Calculated properties

Ga₄PAs₂Sb [P4̄m2]
functional: DFT-PBEsol
average volume per atom: 23 Å³ per atom

TiSbSe4 [C2/m]
functional: DFT (LDA)
remark: doubtful: it includes the strain energy of another functional's geometry
formation energy: -0.6 eV per atom

MnSe [P63mc], (10-10) surface, 7.2 Å film
functional: DFT-PBEsol
remark: not the ground state; doubtful: the k-mesh, or the interpolation on it, may be too coarse
net spin moment: 2.5 μB per atom

YRu4P12 [Im-3], Sb substituting for P, 1 in 24
functional: BEEF-vdW
remark: doubtful: it includes the strain energy of another functional's geometry
substitution energy E_sub: 1.3 eV

In₂Al₂PAs₃ [P4̄m2], neutral P antisite on the In site, 32-atom host supercell
functional: hybrid DFT (HSE06)
theoretical largest energy gap near the Fermi level: 0.439 eV
theoretical energy gap between occupied and unoccupied states: 0.382 eV

Cr₅Ge₃C [P6₃/mcm]
functional: hybrid DFT (HSE06)
N(E) within ~0.4 eV of EF: 0.256 states/eV per atom
spin polarization near EF: -21.64 %
maximum local spin moment: 2.743 μB

MgAg₂GeTe₄(100) [I4̄2m], 12.7 Å thick
functional: hybrid DFT (HSE06)
mean nearest-neighbor separation: 2.639 Å
distance between the top and bottom atomic planes of the slab: 12.84 Å
minimum interatomic distance: 2.518 Å

CaScPt₂Al [I4̄m2]
functional: DFT-PBEsol
elastic tensor component C33: 182.1 GPa
elastic tensor component C44: 21.92 GPa
Hill-averaged Poisson ratio: 0.381
longitudinal sound velocity vl (polycrystalline): 4.087 km s⁻¹
transverse elastic wave velocity in the polycrystal: 1.790 km s⁻¹
θD from the mean sound velocity: 221.6 K

Pd6Sb2P [P-62m], (10-10) surface, 18.0 Å film
functional: DFT (r2SCAN)
N(E) within ~0.2 eV of EF: 0.438 states/eV per atom

Mg3In2Ga [Cmmm]
functional: DFT-PBEsol
bulk modulus: 46 GPa

In₂Ga₄Te₃S₃, freestanding sheet
functional: DFT-PBEsol
remark: doubtful
CBM depth below vacuum: 4.2 eV

T2-Ta₅B₂Si, neutral Ta vacancy (9-fold site), 32-atom host supercell
functional: DFT-PBEsol
N(E) within ~0.4 eV of EF: 0.383 states/eV per atom